In₅Ga₂As₇ in #160, neutral missing As atom (site 3 of 7), 42 atoms/cell by PBEsol (remark: doubtful: it relaxed to a cell whose proportions differ from the given one's by over 8%) => total spin magnetic moment of the cell 0.555 μ_B, maximum local spin moment 0.052 μ_B
YAlGeO₅ in #55, substitutional Sb on the Ge site, 1 out of 4 by PBEsol => total spin magnetic moment of the cell 1 μ_B, maximum local spin moment 0.136 μ_B
sphalerite (ZnS), substitutional Pt on the Zn site, 1 out of 16 by r2SCAN => total spin magnetic moment of the cell 2 μ_B, maximum local spin moment 0.855 μ_B
CsLaPbF₆ in #143, neutral La self-interstitial, 27 atoms/cell by PBEsol (remark: doubtful) => total spin magnetic moment of the cell 0.333 μ_B, maximum local spin moment 0.055 μ_B
θ-Al2O3 in C2/m, Ag substituting for Al (6-fold site), 1 in 12 by PBEsol+SOC => total spin magnetic moment of the cell 1.995 μ_B, maximum local spin moment 0.742 μ_B, maximum absolute site-resolved orbital moment m_orb 0.106 μ_B
half-Heusler TiPtGe in #216, substitutional Ta on the Ge site, 1 out of 8 by PBEsol (remark: doubtful: the moment doesn't fit the electron count, so bands are partly filled on this k-mesh) => total spin magnetic moment of the cell 0.863 μ_B, maximum local spin moment 0.182 μ_B
K₂WO₃S in #2, substitutional P on the S site, 1 out of 4 by r2SCAN+D3(BJ) => total spin magnetic moment of the cell 1 μ_B, maximum local spin moment 0.426 μ_B
Cd₂Zn₄S₃Se₃ in #156, substitutional Sb on the S site (site 1 of 3), 1 out of 12 by AM05 (remark: doubtful: the moment doesn't fit the electron count, so bands are partly filled on this k-mesh) => total spin magnetic moment of the cell 0.544 μ_B, maximum local spin moment 0.205 μ_B